First-principles data

formula	symmetry	theory	result
Mo2Pd9Zn	P4/mmm	r2SCAN	nearest-neighbour Mo–Pd distance 2.68 Å; shortest Pd–Pd distance 2.75 Å; nearest-neighbour Pd–Zn distance 2.75 Å
Zr2Ni9Cu	P4/mmm	r2SCAN	nearest-neighbour Ni–Cu distance 2.46 Å; shortest Ni–Ni distance 2.46 Å; nearest-neighbour Zr–Ni distance 2.60 Å
Cs3Pu(PO4)2	C2/m	r2SCAN	nearest-neighbour P–O distance 1.52 Å; nearest-neighbour Pu–O distance 2.35 Å; nearest-neighbour Cs–O distance 2.93 Å
BaGa2As2	P2/m	r2SCAN+rVV10	shortest Ga–Ga distance 2.40 Å; nearest-neighbour Ga–As distance 2.50 Å; nearest-neighbour Ba–As distance 3.19 Å
Tl2Fe(SO4)2·6H2O	P21/c	r2SCAN+U	nearest-neighbour H–O distance 0.98 Å; nearest-neighbour S–O distance 1.48 Å; nearest-neighbour Fe–O distance 2.07 Å; nearest-neighbour Tl–O distance 2.80 Å
C14H13N5O5	P-1	r2SCAN+rVV10	nearest-neighbour C–H distance 1.08 Å; nearest-neighbour H–N distance 1.08 Å; nearest-neighbour C–O distance 1.21 Å; nearest-neighbour O–N distance 1.23 Å; nearest-neighbour C–N distance 1.29 Å; shortest N–N distance 1.33 Å
K2NbF6	P42/mnm	r2SCAN	nearest-neighbour Nb–F distance 1.94 Å; nearest-neighbour K–F distance 2.57 Å
HfZn3	Pm-3m	r2SCAN	nearest-neighbour Hf–Zn distance 2.83 Å
RbYSnCl6	P312	r2SCAN+rVV10	nearest-neighbour Y–Cl distance 2.64 Å; nearest-neighbour Sn–Cl distance 2.83 Å; nearest-neighbour Rb–Cl distance 3.24 Å
Cu4GeP10	R3m	r2SCAN	shortest P–P distance 2.17 Å; nearest-neighbour Cu–P distance 2.21 Å; nearest-neighbour Ge–P distance 2.56 Å
Zr12AgZn3	P4/mmm	r2SCAN	nearest-neighbour Zr–Zn distance 3.06 Å; shortest Zr–Zr distance 3.06 Å; nearest-neighbour Zr–Ag distance 3.08 Å
SrCaZn2	Fm-3m	r2SCAN	nearest-neighbour Ca–Zn distance 3.27 Å; nearest-neighbour Sr–Zn distance 3.27 Å
BiPO4	Pmn21	r2SCAN	nearest-neighbour P–O distance 1.52 Å; nearest-neighbour Bi–O distance 2.27 Å
Mn4GeS8	R-3m	r2SCAN	nearest-neighbour Mn–S distance 2.38 Å; nearest-neighbour Ge–S distance 2.53 Å
Mg14MnFeO16	Pmmm	r2SCAN+U	nearest-neighbour Mg–O distance 2.05 Å; nearest-neighbour Fe–O distance 2.06 Å; nearest-neighbour Mn–O distance 2.12 Å
LaBi3Mn8O20	Pm	r2SCAN+U	nearest-neighbour Mn–O distance 1.86 Å; nearest-neighbour Bi–O distance 2.26 Å; nearest-neighbour La–O distance 2.42 Å
WIr2Zn	P4/mmm	r2SCAN	nearest-neighbour Ir–Zn distance 2.66 Å; nearest-neighbour W–Ir distance 2.70 Å
RbLaF4	P4/mmm	r2SCAN	nearest-neighbour La–F distance 2.44 Å; nearest-neighbour Rb–F distance 2.82 Å
Ca2HfRh5Si2	P4/mbm	r2SCAN	nearest-neighbour Rh–Si distance 2.38 Å; nearest-neighbour Hf–Rh distance 2.80 Å; nearest-neighbour Ca–Si distance 2.86 Å
LaBiO2Br2	P4mm	r2SCAN+rVV10	nearest-neighbour Bi–O distance 2.32 Å; nearest-neighbour La–O distance 2.40 Å; nearest-neighbour La–Br distance 3.19 Å; nearest-neighbour Bi–Br distance 3.28 Å
Li3(NH2)2I	Cmc21	r2SCAN	nearest-neighbour N–H distance 1.02 Å; nearest-neighbour Li–N distance 2.00 Å; nearest-neighbour Li–I distance 2.71 Å
Sc2CrInC	P4/mmm	r2SCAN	nearest-neighbour Cr–C distance 2.06 Å; nearest-neighbour Sc–C distance 2.27 Å; nearest-neighbour Sc–In distance 3.07 Å
La2MgIn2	P4/mbm	r2SCAN	shortest In–In distance 3.02 Å; nearest-neighbour Mg–In distance 3.08 Å; nearest-neighbour La–In distance 3.33 Å
LaAg3Cl6	R-3	r2SCAN+rVV10	nearest-neighbour Ag–Cl distance 2.66 Å; nearest-neighbour La–Cl distance 2.79 Å